Computed values

r2SCAN+rVV10 gives AlV2O4 (Fd-3m) (started as Imma) (remark: not the ground state; doubtful: the cell's symmetry or starting geometry may have kept it from a lower structure) a formation energy from the elements of -2.85 eV per atom.
PET-MAD-S 1.6 (machine-learned potential) predicts that SnSeTe (P3m1) (remark: doubtful: it includes the strain energy of another functional's geometry) has a formation energy from the elements of -0.19 eV per atom.
DFT (PBEsol) gives CdSnO3 (R3c) a formation energy from the elements of -1.50 eV per atom.
vdW-DF-cx predicts that Ge5SiN8 (R-3m) has a formation energy from the elements of -0.28 eV per atom.
PET-OMat-S (machine-learned potential) gives ThCr2Si2 (I4/mmm) a formation energy from the elements of -0.44 eV per atom.
optB88-vdW predicts that SrAuMnAs2 (I-4m2) (remark: doubtful: it includes the strain energy of another functional's geometry) has a formation energy from the elements of -0.51 eV per atom.
SevenNet-0 (machine-learned potential) gives SrCaCd2O4 (P4/mmm) a formation energy from the elements of -1.76 eV per atom.
DFT (PBEsol) predicts that TaVO4 (Cmmm) (remark: not the ground state) has a formation energy from the elements of -2.65 eV per atom.